Simulation summary

[r²SCAN+rVV10] MgF2·2H2O (C2/m): mean Bader basin volume (Mg) = 4.5 Å³, mean Bader basin volume (O) = 16.1 Å³, mean Bader basin volume (H) = 1.6 Å³, mean Bader basin volume (F) = 14.4 Å³
[r2SCAN] HfMnB4 (hafnium manganese boride) (P6/mmm, no. 191): volume = 8.9 Å³/atom
[r2SCAN] intermetallic Ca6IrZn (Amm2, no. 38) (remark: metallic, and in good metals electrons carry most of the heat): bulk over shear modulus = 1.92, longitudinal sound speed = 3.71 km/s, transverse sound speed = 2.06 km/s, mean sound speed = 2.29 km/s, Debye temperature = 216 K, minimum lattice thermal conductivity = 0.43 W/(m K)
[r2SCAN] CaB4 (calcium tetraboride) (P4/mbm, no. 127): absorption of a small sphere in water (400 to 700 nm) = 12 μm²/μm³, absorption of a small sphere in water (700 to 1350 nm) = 7.5 μm²/μm³